Calculated properties

Crystal & Symmetry & System & Method & Remark & Surface energy [J/m²] \\
\hline
TlCuTe (001) surface & P2_1/m, #11 & - & r2SCAN+rVV10 & - & 0.24 \\
Mg4AuTi5O16 & P1 & (001) surface & r2SCAN meta-GGA & perhaps lowered by a distortion & 0.92 \\
BaMgTe2 & Pnma & (001) surface & r2SCAN meta-GGA & - & 0.44 \\
SrMg8Al4 (111) surface & I4/mmm, #139 & - & r2SCAN meta-GGA & - & 0.76 \\
Hf3Si (110) surface & P4_2/n, #86 & - & r2SCAN+rVV10 & - & 2.29 \\
Ba2Lu(BO3)2Cl & P21/m & (001) surface & r2SCAN+rVV10 & - & 0.48 \\
BiSc2O2 & I4/mmm & (001) surface & r2SCAN meta-GGA & - & 0.81 \\
Y2HgTl (110) surface & Fm-3m, #225 & - & r2SCAN meta-GGA & - & 0.91 \\
gamma-Ag5Zn8 (100) surface & - & - & r2SCAN meta-GGA & - & 1.07 \\
Pd7InGe2 (116) surface & I4/mmm, #139 & - & r2SCAN meta-GGA & - & 1.27 \\
PtGe32Si31 & P-43m & (111) surface & r2SCAN meta-GGA & - & 1.34 \\
Cu3Ru4O12 & Im-3 & (411) surface & r2SCAN meta-GGA & - & 1.59 \\
Na3AlP2 (141) surface & Ibam, #72 & - & r2SCAN meta-GGA & - & 0.53 \\
MgCdS2 & P-4m2 & (100) surface & r2SCAN meta-GGA & - & 0.57 \\
La3Ru8B6 (113) surface & Fmmm, #69 & - & DFT (PBEsol) & - & 2.12 \\
luzonite-type In3GaAs4 & P-43m & (100) surface & r2SCAN meta-GGA & - & 0.79 \\
La8Ag7CuO16 & P-1 & (11-3) surface & r2SCAN meta-GGA & - & 0.57 \\
Y2Pt4Ga3 (131) surface & Cmce, #64 & - & r2SCAN meta-GGA & - & 1.38 \\
AgMg2InSe4 (100) surface & Pmn2_1, #31 & - & r2SCAN+rVV10 & - & 0.53 \\
Mn3TeO6 (10-11) surface & R-3, #148 & - & r2SCAN+U & - & 0.93 \\
CaMn2F6 (103) surface & P4_2/mnm, #136 & - & r2SCAN meta-GGA & - & 0.59 \\
Pr2Rh3Ge & R-3m & (11-26) surface & r2SCAN meta-GGA & - & 1.35 \\
ordered CdSe0.25S0.75 (010) surface & Pmn2_1, #31 & - & r2SCAN+rVV10 & - & 0.50 \\
CaSnSe2 & P4/mmm & (210) surface & r2SCAN+rVV10 & - & 0.55 \\
hexagonal GeSb4Te7 (10-14) surface & P-3m1, #164 & - & r2SCAN meta-GGA & - & 0.23 \\
RbAlI3 (012) surface & P2_1/c, #14 & - & r2SCAN+rVV10 & - & 0.17 \\
SrRh3Zn2 & P6/mmm & (30-31) surface & r2SCAN+rVV10 & - & 1.74 \\
La2IrGe2 (001) surface & C2/m, #12 & - & r2SCAN meta-GGA & - & 0.85 \\
CrTe16Se7O56 & Cm & (20-1) surface, no spin & r2SCAN+rVV10 & - & 0.35 \\
ZnTi4N3 & P63/mmc & (10-10) surface & DFT-LDA & - & 2.02 \\
Zr2W3Si4 (111) surface & Pnma, #62 & - & r2SCAN meta-GGA & - & 2.09 \\
C16 Zr2Ni (211) surface & - & NSP calculation & r2SCAN meta-GGA & - & 1.86 \\